Calculated properties

formula  system  functional  remark  result
abstraction TiF4(g) + SiH3(g) → TiF3(g) + SiH3F(g)  -  transition-state theory with Eckart tunneling on ωB97M-V//ωB97X-D3(BJ)  not checked against measurements  log10 P_rxn (per collision, T = 100 °C, high-pressure limit) -6.9; log10 P_rxn (per collision, T = 200 °C, high-pressure limit) -6.1; log10 P_rxn (per collision, T = 300 °C, high-pressure limit) -5.6; log10 P_rxn (per collision, T = 400 °C, high-pressure limit) -5.2
(101) surface of α-cristobalite SiO2 with 4.9 fluorine atoms per square nanometer  etch step (*O)SiF3 + HF(g) + HF(g) → *OH + HF(g) + SiF4(g) (HF breaking the last Si-O back bond, with a second HF as the proton's relay; once the site has reacted with 2 HF), A_cell = 1.63 nm²  HSE06-D3(BJ)//r2SCAN+rVV10  -  vacuum-aligned lowest unoccupied level of the product slab, free of gaseous products -2.08 eV
hydroxylated monoclinic HfO2 (-111) facet with 2.3 terminal OH and 2.3 μ-OH groups per nm²  C atom (bonded to 3 H and C) of intact adsorbed BuNH2, surface concentration Γ = 0.76 nm⁻²  r2SCAN ΔSCF on r2SCAN+rVV10 geometries  its lab check passed, but had no case like this  C 1s binding energy (referenced to the vacuum level of the adsorbate-free surface, calibrated to one measured line) 290.13 eV
gas-phase dissociation IrMe2 → IrMe + CH3  -  PBE0-D3(BJ)//ωB97X-D3(BJ)  not checked against measurements  ΔE_diss(0 K) 2.69 eV
Ti(OMe)4 adsorbed on Si(100)-(2×1), with one Cl on each dimer atom  molecular adsorbate, areal density 0.85 nm⁻²  HSE06-D3//r2SCAN+rVV10  not checked against measurements; counts from the monomer, though the vapour can be largely dimers; at best metastable, as a reacted form is lower in r2SCAN+rVV10  E_ads (negative for stable adsorption) -0.54 eV
single Rh atom on freestanding h-BN monolayer with a 21.8° tilt grain boundary of pentagon-heptagon (5-7) pairs containing N-N bonds  -  r2SCAN+rVV10  not checked against measurements; the highest hop lies on one face, not in the crossing  E_a for penetration of the sheet from above, from the landing site 1.31 eV; E_a for penetration of the sheet from below, from the landing site 1.78 eV
elementary step CH2CHCHCH2* → CH2CHCHCH* + H* at the N/Ti-terminated (100) surface of TiN  -  harmonic transition-state theory on r2SCAN+rVV10//rev-vdW-DF2  the same calculation in rev-vdW-DF2 missed its lab check on barriers  lg(k_fwd/s⁻¹) at 200 °C -9.1; lg(k_fwd/s⁻¹) at 300 °C -5.1; lg(k_fwd/s⁻¹) at 400 °C -2.3; lg(k_rev/s⁻¹) at 300 °C, site-normalised, unit coverages 6.3; log10 of the reactive sticking probability at 300 °C -9.6
outward hopping of O at the Si termination of NiSi2(111)  θ_O = 2.0 nm⁻², IS: lowest subsurface minimum at depth ≤ 2.58 Å, FS: lowest on-surface minimum  RPBE on rescaled rev-vdW-DF2 geometries  not checked against measurements  ZPE-uncorrected overall barrier 0.99 eV